Simulation summary

At the r2SCAN+U and HSE06 level, MgCoSiO4 in Pnma shows a frequency of the highest polar LO mode of 1063 cm-1. According to r2SCAN with spin–orbit coupling, free carriers (electrons) in Sr<sub>3</sub>P<sub>4</sub>O<sub>13</sub> (tristrontium tetraphosphate) in P-1 has a S at carrier concentration 1e+18 cm⁻³ and T = 600 K of -492 μV/K, a S at carrier concentration 1e+19 cm⁻³ and T = 600 K of -297 μV/K and a S at carrier concentration 1e+20 cm⁻³ and T = 600 K of -123 μV/K. According to HSE06, WO<sub>3</sub> (tungstia) in R-3c has an electronic contribution to the dielectric constant of 6.84, an optical index n of 2.62, a birefringence of 0.046, a normal-incidence reflectance below the band gap of 0.200 and a high-frequency polarizability α<sub>∞</sub> of 8.24 Å³ per formula unit. In experiments on WO3 (P21/c), the electronic permittivity is 5 (300 K), the refractive index is 2.5 (single crystal, 298 K, mean of principal indices, modified Chaulnes method) and the size of the birefringence is 0.42 (single crystal, 298 K, maximum birefringence, modified Chaulnes method). At the r2SCAN with spin–orbit coupling level, free carriers (electrons) in La<sub>2</sub>O<sub>2</sub>Te (lanthanum oxytelluride) in I4/mmm shows a S at carrier concentration 1e+18 cm⁻³ and T = 900 K of -823 μV/K, a S at carrier concentration 1e+19 cm⁻³ and T = 900 K of -625 μV/K, a S at carrier concentration 1e+20 cm⁻³ and T = 900 K of -426 μV/K and a S at carrier concentration 1e+21 cm⁻³ and T = 900 K of -228 μV/K. According to r2SCAN+U with spin–orbit coupling, holes in Rb2NiF6 in Fm-3m (remark: The holes are so heavy that they may hop rather than move in bands, which the calculation assumes) has a S at carrier concentration 1e+18 cm⁻³ and T = 600 K of 934 μV/K, a S at carrier concentration 1e+19 cm⁻³ and T = 600 K of 736 μV/K, a S at carrier concentration 1e+20 cm⁻³ and T = 600 K of 538 μV/K and a S at carrier concentration 1e+21 cm⁻³ and T = 600 K of 339 μV/K. At the r²SCAN level, Ba<sub>2</sub>Ag<sub>2</sub>TeSeF<sub>2</sub> in P4mm (remark: signs depend on the cell's orientation) shows an EO coefficient r13 of -1.29 pm/V, an EO coefficient r51 of -0.61 pm/V and an EO coefficient r33 of 0.23 pm/V. At the r²SCAN level, alpha-dysprosium sesquisulfide shows a max. phonon frequency of 345 cm-1, a DOS-weighted average phonon frequency ω<sub>av</sub> of 189 cm-1, a Debye characteristic temperature from the first moment of the phonon spectrum of 362 K, a maximum phonon gap of 9 cm-1, an energy of zero-point lattice vibrations of 35.1 meV atom⁻¹ and a c<sub>v</sub> at 298 K of 0.273 kJ/(kg K). As measured, it has a Debye temperature of 370 K (α). According to r2SCAN with spin–orbit coupling, holes in Ba3Sr2CaTe6 in C2/m has a S at carrier concentration 1e+18 cm⁻³ and T = 900 K of 623 μV/K, a S at carrier concentration 1e+19 cm⁻³ and T = 900 K of 425 μV/K, a S at carrier concentration 1e+20 cm⁻³ and T = 900 K of 234 μV/K and a S at carrier concentration 1e+21 cm⁻³ and T = 900 K of 82 μV/K.